When the rhodium interstitial in monoclinic hafnium oxide (space group P2$_{1}$/c, #14) (net magnetization 0 μB (q = +3), 1 μB (q = +2)) is calculated with HISS (remark: a lower electronic state was found; an unsure charge correction; such barriers missed their lab check, and real ones can be far lower), the Marcus activation energy for electron capture by the defect in charge state +3 is 0.85 eV.